DFT results

- an NbOI2-type monolayer of NbOBr2, at +4% strain along the metal-oxygen chain axis with the other axis held, in a form with no polar shift, on the polar form's lattice: r²SCAN+rVV10 (remark: not checked against measurements) total energy with respect to the polar structure 351.44 meV per 8-atom cell